Simulation summary

InGaZnO₄ in the amorphous phase, O atom (bonded to 1 In and 2 Ga; 3.14 Å from the defect) at an O vacancy (charge +2; the missing O was bonded to 3 In and 1 Ga; nearest metals Ga at 2.1 Å, In at 2.3 Å, In at 2.4 Å, In at 2.5 Å and Zn at 3.1 Å) / HSE06 on r2SCAN geometries (remark: such values missed their lab check; a learned potential made the glass; includes a lasting rearrangement of the glass) / ¹⁷O quadrupole coupling C_Q (eQV_zz/h) 5.21 MHz
AlNiLu (P-62m, #189), DFT-r2SCAN optimised crystal structure / PBEsol + Boltzmann transport with a constant mean free path (remark: the same calculation in r2SCAN missed its lab check; so anisotropic that a polycrystal's value can lie far from the mean) / apparent carrier density 1/(e·abs(⟨RH⟩)) at 295 K 4.87 ×10²² cm⁻³ / Hall mobility at 295 K divided by the mean free path in nm 1.05 cm²/Vs
the gas-phase dissociative electron attachment e⁻ + WH3 → WH2 + H⁻ / PBE0-D3(BJ)//ωB97X-D3(BJ) (remark: not checked against measurements) / thermochemical threshold at 0 K 2.21 eV
fluorinated rutile SnO2(110), with 4.7 terminal F and 4.7 bridging F per nm², after replacing 3.1 O per nm² by 2 F each, 1.29 nm² cell / r2SCAN+rVV10 (remark: a rebuilt layer, which a real surface needn't reach; sensitive to the slab's thickness) / valence band edge of the top half of the slab, referenced to the vacuum level -10.56 eV / LUMO level of the upper half of the slab relative to vacuum -8.55 eV
the reaction CH3CHO* → CH3CO* + H* on Ir(111) / RPBE//rev-vdW-DF2 (remark: the saddle is mainly another motion than the bond's breaking; the reactant is unbound in this method, so this means little) / activation energy (Ea) relative to the adsorbed reactant state 0.05 eV
clean Pt(111) surface, reaction Mo(CO)6 → Mo(CO)5* + CO*, cell footprint 1.07 nm² / r2SCAN+rVV10 (remark: this method missed its lab check on barriers; its electronic state is in doubt) / transition-state energy relative to the separated reactants -2.89 eV
bare W(110), surface W atom (bonded to 10 W, and to N of the adsorbate; 0.1 Å above the adsorbate-free surface's top heavy atom) beside intact adsorbed SiMe3(NHSiMe3), coverage 0.88 per nm² / PBEsol ΔSCF on r2SCAN+rVV10 geometries (remark: its lab check passed, but had no case like this; at best metastable, as a reacted form is lower) / BE(W 4f7/2) relative to the Fermi edge with single-line experimental calibration 31.34 eV / ΔBE(W 4f7/2) vs. the substrate peak -0.05 eV
the reaction COH* → OH* + C* on Mo(321) / harmonic transition-state theory on optB88-vdW//rev-vdW-DF2 (remark: the same calculation in rev-vdW-DF2 missed its lab check on barriers) / log10(kf/s⁻¹) at 200 °C 10.5 / log10(kf/s⁻¹) at 300 °C 11.0 / log10(kf/s⁻¹) at 400 °C 11.3 / common logarithm of the rate constant of the back reaction in s⁻¹ per site, at 300 °C and unit coverages -5.3